Calculated properties

| formula | symmetry | theory | result |
|---|---|---|---|
| CsGeBrF2 | P2_1/m | HSE06 hybrid DFT | calculated band gap 4.60 eV |
| Y3ScAl4 | P4/mmm | r2SCAN meta-GGA | reflectance at 450 nm 59 %; reflectance at 550 nm 61 %; reflectance at 633 nm 62 %; reflectance at 650 nm 61 % |
| La2Au5Al3 | Ibam | r2SCAN meta-GGA | N(EF) 0.55 per eV per atom |
| Hf2FePdCu2Al2 | P-4m2 | r2SCAN meta-GGA | normalized volume derivative of the magnetic moment, (V/M)(dM/dV) 1.40; B 151 GPa |
| CoRuAlSi | Pmmm | r2SCAN meta-GGA | plasma frequency 3.67 eV; Fermi-surface rms average of vF 5.16 ×10⁵ m/s; ρ·λ 22.4 ×10⁻¹⁶ Ω m²; lowest Drude plasma frequency 3.05 eV; Drude plasma energy (maximum over directions) 4.24 eV; product of resistivity and electron mean free path along the most favourable axis 18.4 ×10⁻¹⁶ Ω m² |
| AgOsCl5 | C2/c | r²SCAN+rVV10 | shortest Os–Cl distance 2.27 Å; shortest Ag–Cl distance 2.49 Å |
| Ba6PtCu | R-3 | r2SCAN meta-GGA | bulk modulus B0 13 GPa |
| Y2S3 | R-3c | r²SCAN+rVV10 shifted to the HSE06 gap | direct absorption edge (α = 1 μm⁻¹) 3.70 eV; calculated absorption onset energy minus bandgap 0.26 eV; direct absorption edge (α = 10 μm⁻¹) 3.83 eV; 589 nm absorption coefficient due to k-conserving transitions 0.00 per μm; ideal solar cell efficiency for a 0.5 μm thick absorber with direct absorption only 0.5 % |
| Sr2Hf3O8 | C2/m | r2SCAN meta-GGA | bulk-to-shear modulus ratio 2.33; vl 5.15 km s⁻¹; transverse sound velocity 2.69 km s⁻¹; average elastic wave velocity vm 3.01 km s⁻¹; T_Debye 362 K; theoretical minimum κL 0.96 W/mK |
| Ge2VF8 | P-1 | r²SCAN+U+rVV10 | mean Bader basin volume V_Bader of Ge 18.6 Å^3; mean Bader basin volume V_Bader of V 6.6 Å^3; mean Bader basin volume V_Bader of F 14.4 Å^3 |
| SrCu2Ga2 | I4/mmm | r2SCAN meta-GGA | imaginary dielectric function ε2 (interband only) at 0.5 eV 36; imaginary dielectric function ε2 (interband only) at 0.75 eV 32; imaginary dielectric function ε2 (interband only) at 1 eV 28; imaginary dielectric function ε2 (interband only) at 1.25 eV 31; imaginary dielectric function ε2 (interband only) at 1.5 eV 35; imaginary dielectric function ε2 (interband only) at 2 eV 13 |
| Ca5Bi2As2 | Cmce | r²SCAN+rVV10 | magnitude of e²qQ/h at the As site 21.0 MHz; highest As NQR frequency 11.5 MHz |
| Cr3RuRh2 | P4/mmm | r2SCAN meta-GGA | number of electrons in occupied 3d states per Cr atom 4.9; DOS-weighted average of E − EF over occupied Cr 3d states -1.99 eV; number of electrons in occupied 4d states per Ru atom 7.3; DOS-weighted average of E − EF over occupied Ru 4d states -2.63 eV; number of electrons in occupied 4d states per Rh atom 8.3; DOS-weighted average of E − EF over occupied Rh 4d states -2.86 eV |
| Cs4Ga2S5 | P-1 | r²SCAN+rVV10 | occupied S 3p band centre relative to the VBM -1.34 eV |
| Rb2(NH3)2C2 | C2/m | r2SCAN meta-GGA | mean Bader basin volume V_Bader of Rb 27.0 Å^3; mean Bader basin volume V_Bader of C 19.5 Å^3; mean Bader basin volume V_Bader of N 18.9 Å^3; mean Bader basin volume V_Bader of H 3.2 Å^3 |
| TlCrMo2O8 | Pnma | r²SCAN+U shifted to the HSE06 gap | na(589 nm) 2.12; index of refraction for b-polarized light (589 nm) 2.12; c-axis refractive index at 589 nm 2.14 |
| Ni5Ge | Cmme | r2SCAN meta-GGA | N(EF) 0.95 per eV per atom |
| La2PtAu3Sn4 | P-4m2 | r2SCAN meta-GGA | number of electrons in occupied 5d states per La atom 2.1; DOS-weighted average of E − EF over occupied La 5d states -2.34 eV; number of electrons in occupied 4f states per La atom 0.2; DOS-weighted average of E − EF over occupied La 4f states -1.68 eV; number of electrons in occupied 5d states per Pt atom 9.1; DOS-weighted average of E − EF over occupied Pt 5d states -3.18 eV |
| Ca2LaS3 | Immm | r2SCAN meta-GGA | ρ × λ (worst axis) 26.2 ×10⁻¹⁶ Ω m² |
| SrRu2Al10 | Cmcm | r2SCAN meta-GGA | plasma frequency 2.43 eV; Fermi-surface rms average of vF 3.31 ×10⁵ m/s; ρ·λ 30.2 ×10⁻¹⁶ Ω m²; lowest Drude plasma frequency 2.28 eV; Drude plasma energy (maximum over directions) 2.51 eV; product of resistivity and electron mean free path along the most favourable axis 27.6 ×10⁻¹⁶ Ω m² |
| SrUO2(SeO3)2 | P-1 | r²SCAN shifted to the HSE06 gap | refractive index at 589 nm at 25° to the c axis 1.82; refractive index at 589 nm in a direction 26° from the a axis 1.87; index of refraction at 19° to the b-axis for a wavelength of 589 nm 1.91 |
| BaBi2Al2O7 | R32 | r2SCAN meta-GGA | r2SCAN-calculated gap in the absence of spin-orbit effects 3.86 eV |
| Pd2PtAg | R3m | r2SCAN meta-GGA | D(EF) with spin-orbit interaction 1.08 per eV per atom |
| Cs3Sr2CaCl9 | P-3m1 | r²SCAN+rVV10 | shortest Ca–Cl distance 2.68 Å; shortest Sr–Cl distance 2.81 Å; shortest Cs–Cl distance 3.90 Å |